Calculated properties

Task: estimate the r2SCAN+rVV10 result for a surface Ru atom (bonded to 9 Ru, and to C of the adsorbate; level with the adsorbate-free surface's top heavy atom) beside intact adsorbed CF3 on bare Ru(0001) (coverage 0.99 per nm²).
Answer: shortest bond length Ru-Ru 2.60 Å, longest bond length Ru-Ru 2.72 Å and bond length Ru-C (to the adsorbate) 2.09 Å

Task: estimate the r2SCAN result for a N–P defect pair (NGe–PGe) in diamond-cubic Ge [Fd-3m] (at the measured lattice, charge 0, C3v symmetry, local vibrational mode: the highest of 3, 2-fold degenerate).
Answer: share of the mode's kinetic energy (on the defect's N) 0.92, share of the mode's kinetic energy (on a Ge 1.94 Å from the defect's N, the highest in share of 3 such) 0.03, share of the mode's kinetic energy (on a Ge 1.94 Å from the defect's N, the 2nd highest in share of 3 such) 0.03 and share of the mode's kinetic energy (on a Ge 1.94 Å from the defect's N, the 3rd highest in share of 3 such) 0.03

Q: What does PBEsol ΔSCF on r2SCAN+rVV10 geometries give for a Cl atom (bonded to Mo) of intact adsorbed MoCl5 on RuAl(110) (clean surface) (surface concentration Γ = 1.00 nm⁻²) (remark: its lab check passed, but had no case like this; at best metastable, as a reacted form is lower; a charge-transfer final state, so the main line may lie higher)?
A: The core-level Cl 2p3/2 binding energy (from the Fermi level, calibrated to one measured line) is 197.22 eV.

Q: What does RPBE//rev-vdW-DF2 give for the reaction CHCHCCHO* → CHCHCCO* + H* on Cu(111)?
A: The activation barrier from the adsorbed reactant is 0.87 eV.

Q: What does ωB97M-V/SMD//B3LYP-D4 give for the aqueous cleavage of the Si-N bond of Si(OSi(OH)3)(OH)2-NHSiH3 (a cluster model of nitride with silica on it) by H3PO4 (3 added explicit waters, c(etchant) = 1 mol/L, along the associative path) (remark: this method missed its lab check)?
A: The electronic energy of the reactant complex relative to the separated reactants is -66.9 kJ/mol, the electronic energy of the first transition state relative to the separated reactants (Si-O forms) is -53.4 kJ/mol, the electronic energy of the intermediate relative to the separated reactants (adduct) is -93.0 kJ/mol, the electronic energy of the second transition state relative to the separated reactants (Si-N breaks) is -77.0 kJ/mol and the electronic energy of the product complex relative to the separated reactants is -125.0 kJ/mol.

Q: What does LAK on r2SCAN geometries give for an O atom (bonded to 2 In and 1 Zn; 1.56 Å from the defect) at an O vacancy holding two H (charge +2; as one H on metal and a hydroxyl; the missing O was bonded to 1 In, 1 Ga and 1 Zn; nearest metals Zn at 1.7 Å, Ga at 2.0 Å, In at 2.8 Å, Zn at 3.3 Å and Zn at 3.3 Å) in amorphous In-Ga-Zn-O (In:Ga:Zn = 5:1:6) (remark: such values missed their lab check; a learned potential made the glass)?
A: The quadrupole coupling C_Q of ¹⁷O is 2.25 MHz.

Q: What does r2SCAN give for an O atom (bonded to 3 In; to 4 In without the defect; 2.49 Å from the defect) at interstitial H (charge -1; as a hydroxyl; nearest metals Zn at 2.4 Å, Zn at 2.6 Å, In at 2.7 Å, In at 2.7 Å and Zn at 2.8 Å) in amorphous In-Ga-Zn-O (In:Ga:Zn = 2:1:3) (remark: such values missed their lab check; a learned potential made the glass; it may ionize in a larger cell; metals trap two of the electrons, and in HSE06 such forms are almost never as stable as charge +1; includes a lasting rearrangement of the glass)?
A: The quadrupole coupling C_Q of ¹⁷O is 4.50 MHz and the field-gradient asymmetry η is 0.44.

Task: estimate the scalar-relativistic MP2 result for a free pair of neutral beryllium and argon atoms (lowest state found, E(AB) − E(A) − E(B)) (remark: not checked against measurements).
Answer: interaction energy (1.3 Å apart) 8.615 eV, interaction energy (1.4 Å apart) 5.970 eV, interaction energy (1.5 Å apart) 4.283 eV, interaction energy (1.6 Å apart) 3.193 eV, interaction energy (1.8 Å apart) 1.967 eV and interaction energy (2 Å apart) 1.311 eV